Simulation summary

## NaGaGe2O6 clinopyroxene
r²SCAN+rVV10 results
K0: 103 GPa

## monoclinic calcium nickel germanide (Ca2NiGe2) in C2/m
r²SCAN results
mass per unit volume: 4.58 g/cc
energy relative to competing phases: 16 meV/atom
cohesive energy: 3.95 eV per atom
density of states at the Fermi energy: 0.44 per eV per atom

## Hf2TiO6 in P42/mnm, neutral O vacancy
r²SCAN results
change in net magnetic moment per vacancy: 1.99 μB

## orthorhombic Dy2AsS in Pmmn
r²SCAN+rVV10 results
mass per unit volume: 8.00 g/cc
energy relative to competing phases: 3 meV/atom
density of states at the Fermi energy: 0.29 per eV per atom

## orthorhombic zirconium tantalum silicide (Zr3TaSi2) in Fmm2, (1 0 0) slab
r²SCAN results
surface energy γ: 2.26 J/m²

## cubic mercuric fluoride
r²SCAN results
surface energy γ of the (001) face with its energetically favored termination: 0.574 J/m²

## hexagonal platinum gallium antimonide (Pt2GaSb) in P-6m2
r²SCAN results
heat of formation: -0.55 eV per atom

## hexagonal intermetallic Hf2Zr2Al3 in P6/mmm, (10-12) slab, slab: large
r²SCAN results
ΔE_H* (r2SCAN): -1.276 eV

## Ti2VO5 in Cmcm
r²SCAN+U results
atomic volume: 11.6 Å^3/atom

## rhombohedral Ti7V16SiO56 in R-3
r²SCAN results
heat of formation: -2.73 eV per atom

## tetragonal Ca3Ni4Si4N3 in I4/mmm
r²SCAN results
atomic volume: 13.8 Å^3/atom

## orthorhombic intermetallic MnIr2 in Cmcm
r²SCAN results
K0: 262 GPa

## Cs2Ti5O11 in C2/m
r²SCAN+U results
magnetization M: 0.00 μ_B/atom

## zinc-blende gallium nitride in F-43m, point defect Ar_i
the study of a defect (r²SCAN, against HSE06's band edges) results
defect formation energy at mid-gap under the most favorable growth conditions: 11.93 eV
energy to form the interstitial from its elemental reservoir at a mid-gap Fermi level: 11.93 eV

## rhombohedral scandium molybdenum oxide (ScMoO3) in R-3
r²SCAN+U results
E_f(V_O) at the surface: 5.12 eV

## tetragonal Ba2InO3F in P4/nmm
r²SCAN results
heat of formation: -2.81 eV per atom

## orthorhombic intermetallic Ti8Ru7Al15 in Imm2, no spin
r²SCAN results
heat of formation: -0.67 eV per atom

## Fe5Co3 in Im-3m
r²SCAN results
highest magnetic moment on any atom: 2.96 μB
magnetic polarization J: 2.43 T
modulus of the electron spin polarization P(EF): 9 %
magnetic energy difference ΔE = E_other − EFM (lowest-energy other order): 219 meV per magnetic atom

## MgIn2N2 in R-3m
r²SCAN results
elongation ratio of the Wulff shape: 1.38
equilibrium morphology flatness: 1
percentage area of the main crystallographic form in the equilibrium habit: 97 %
weighted surface energy of the Wulff shape: 0.92 J/m²
formation energy of a 5 nm nanoparticle: -0.224 eV per atom
sphericity of the equilibrium crystal shape: 0.804

## rhombohedral scandium oxide (Sc2O3) in R-3c, point defect Sr_Sc
the study of a defect (r²SCAN, against HSE06's band edges, with one trapped carrier's self-interaction removed) results
defect formation energy at mid-gap under the most favorable growth conditions: 0.94 eV

## PtS in P42/m, (121) surface
r²SCAN results
ΔE_ads of undissociated CO2 at the r²SCAN level: -0.41 eV

## rhombohedral titanium disulfide (TiS2) in R-3m, point defect N_i
the study of a defect (r²SCAN+rVV10, against HSE06's band edges) results
defect formation energy at mid-gap under the most favorable growth conditions: 2.10 eV
energy to form the interstitial from its elemental reservoir at a mid-gap Fermi level: 1.07 eV

## orthorhombic hafnium thallium nitride (Hf4TlN2) in Cmcm, (1 1 0) slab
r²SCAN results
surface energy γ: 1.57 J/m²

## monoclinic Zr8CO3 in C2/m, point defect Co_i
r²SCAN results
binding energy of a single interstitial Co atom: -1.23 eV
excess volume of the cell with one added Co atom over the pristine cell: 12.3 Å3
change in total magnetic moment of the cell on adding one Co atom: 0.00 μB